Simulation summary

compound	symmetry	case	theory	remark	result
amorphous indium gallium zinc oxide with an atomic ratio of In:Ga:Zn = 4:1:1	-	O atom (neighbours Ga at 1.95 Å (which has 5 O), In at 2.15 Å (6 O), In at 2.19 Å (5 O), In at 2.31 Å (6 O)), defect-free, melt-quenched sample 2, broadened by 1 eV, energy scale aligned to the experimental peak of ZnO	r²SCAN with half a core hole	such values missed their lab check; a learned potential made the glass	O K-edge absorption onset at a cross section of 0.25 Mb 531.93 eV; center of gravity of the O K-edge absorption from 528 to 548 eV 538.58 eV; photon energy of the 1st of 2 absorption maxima at the oxygen K edge 533.5 eV; O K-edge XAS peak position (peak 2 of 2) 539.7 eV
m-hafnium oxide	-	Sn_{Hf}, uncharged	r²SCAN	-	nearest-neighbor Sn–O distance 2.04 Å; bond-stretching force constant k between Sn and its nearest O neighbor 9.1 eV/Å²; Sn–O distance to the 2nd nearest O atom 2.05 Å; bond-stretching force constant between tin and its 2nd closest oxygen atom 8.2 eV/Å²; interatomic distance r(Sn–O) to the 3rd closest O atom 2.11 Å; Sn–O bond-stretching force constant k (3rd closest O atom) 5.3 eV/Å²
clean (0001) facet of Ru	-	reaction HfCpCl3 → C5H4Cl3Hf* + H* (by C-H scission; HfCpCl3 = trichloro(cyclopentadienyl)hafnium), lateral cell area 1.01 nm², under 10 Pa of gas	transition-state theory on optB88-vdW//r²SCAN+rVV10	r2SCAN+rVV10 missed its lab check on sticking probabilities; assumes that the H is carried off; the adsorbed molecule has a nearly broken bond	log10(r_net / s⁻¹) per site at 150 °C, competing reactions neglected 0.4; log10(r_net / s⁻¹) per site at 250 °C, competing reactions neglected 2.8; log10(r_net / s⁻¹) per site at 350 °C, competing reactions neglected 3.9; log10(r_net / s⁻¹) per site at 450 °C, competing reactions neglected 4.0
sphalerite (zinc sulfide)	-	As_{S}	HSE	not checked against measurements	PL FWHM (300 K, electron capture, initial charge 0) 0.40 eV
amorphous In-Ga oxide (In:Ga = 3:1)	-	Ga atom (bonded to 4 O at 1.78 to 1.90 Å), defect-free, quenched sample 4	r²SCAN with semicore states	such values missed their lab check; a learned potential made the glass	quadrupole interaction constant C_Q of the ⁷¹Ga nucleus -19.6 MHz
(2,4-dimethylpentadienyl)(ethylcyclopentadienyl)ruthenium adsorbed on bare W(110)	-	coverage 0.88 per nm², intact	rev-vdW-DF2	the same calculation in r2SCAN+rVV10 missed its lab check; partly dissociated, with a bond stretched by over 18%	binding energy to the surface (negative if bound) -3.41 eV
Ge(100)-(2×1), with one H on each dimer atom	-	band of the Ge-H stretch of GeH bonded to three Ge (one mode per cell) at the reacting site before the step Ge-H* + SiMe3(NMe2) → Ge-NMe2* + SiHMe3, 1.3 nm² cell	r²SCAN+rVV10	-	harmonic frequency ω 2057 1/cm; anharmonic wavenumber estimated from a Morse potential 1976 1/cm; harmonic wavenumber after deuteration (H → D) 1464 1/cm
alpha-Al2O3	R-3c	interstitial Al, charge 0, spin 1/2, about C3 symmetry, nucleus: O with 3 Al at 1.75 to 1.80 Å, 2.94 Å from the atom with the most spin, mean of 3 alike	DD-PBE0 on HSE06 geometries	the state is in doubt; the sign means little, as η is near 1	¹⁷O C_Q -3.48 MHz
electron-impact dissociative attachment of AlH₂(CF₃) gas forming AlH(CF₃) and H⁻	-	-	PBE0-D3(BJ)//ωB97X-D3(BJ)	not checked against measurements	E_th (thermochemical, 0 K) 2.78 eV
amorphous indium gallium zinc oxide with an atomic ratio of In:Ga:Zn = 3:2:1	-	metal with a share of the trapped electrons at interstitial H (charge -1; with two electrons trapped on metals)	HSE06 on r²SCAN geometries	such values missed their lab check, which had only other elements; a learned potential made the glass; some sites may ionize in a larger cell; most sites include a lasting rearrangement of the glass; most sites are probably less stable than at charge +1	mean magnitude of the ¹¹⁵In quadrupolar coupling constant C_Q over 15 sites where that atom is In 268 MHz; ¹¹⁵In C_Q magnitude (min. of 15 In sites) 178 MHz; highest absolute value of C_Q(¹¹⁵In) across 15 sites occupied by indium 400 MHz; ¹¹⁵In NQCC (C_Q) magnitude scatter (1σ, N = 15 In sites) 64 MHz; mean abs(C_Q) of ¹¹⁵In bonded to 4 O (8 sites) 289 MHz; mean abs(C_Q) of ¹¹⁵In bonded to 5 O (4 sites) 239 MHz
B2 TiOs	Pm-3m	r2SCAN structure	r²SCAN + spin-orbit coupling + Boltzmann transport with a constant mean free path	not checked against measurements	orbital magnetoresistance with the field perpendicular to the current (three-axis average, field × mean free path = 100 T nm) 0.57 %; orbital magnetoresistance with the field perpendicular to the current (three-axis average, field × mean free path = 1000 T nm) 38 %; orbital contribution to the longitudinal magnetoresistance at Bλ = 100 T nm, averaged over x, y and z 0.012 %; orbital contribution to the longitudinal magnetoresistance at Bλ = 1000 T nm, averaged over x, y and z 0.23 %
clean Si(001)-(2×1)	-	reaction AsH3(g) → AsH2* + H* (dissociative adsorption; AsH2 goes to the Si atom and H to the Sb atom) at the two atoms of one dimer (bare Si and bare Sb), 2.36 nm² supercell	HSE06-D3(BJ)//r²SCAN+rVV10	r2SCAN+rVV10 missed its lab check on barriers; a barrierless path may exist; a lower path may exist; its electronic state is in doubt; the adsorbed state is at another site	activation barrier from the adsorbed state 1.36 eV
GaN(0001) with every outermost Ga singly capped (OH:H₂O = 3:1), following OH → Cl ligand exchange at 1.0 nm⁻²	-	1.05 nm² supercell	r²SCAN+rVV10	the polar slab has an unscreened field; the starting surface has a lower form	modification-induced vacuum level shift, measured against the potential deep inside the slab 0.12 eV
defect complex V_O + 2 H near the heterointerface of an amorphous Al₂O₃ film on amorphous InGaZnO₄	-	5.1 Å deep in a-Al₂O₃, measured from interface 2	HSE	one site in one model; one charge is only metastable; the passivant doesn't stay bonded at the defect; includes a wider rearrangement of the stack; an unsure charge correction; this method missed its lab check	(+4/+2) charge transition level above the VBM of amorphous InGaZnO₄ 2.80 eV
electron-impact dissociative attachment of ZrBr₃ gas forming ZrBr₂ and Br⁻	-	-	r²SCAN-D4//ωB97X-D3(BJ)	not checked against measurements	E_th (thermochemical, 0 K) 1.29 eV
hydroxylated wurtzite ZnO(0001), with 5.6 bridging OH per nm²	-	MoO2Cl2 adsorbed, 1.08 nm² cell	ωB97M-V//r²SCAN+rVV10	not checked against measurements; includes a rearrangement of the surface; the polar slab has an unscreened field	adsorption energy of the intact molecule, negative when bound -3.55 eV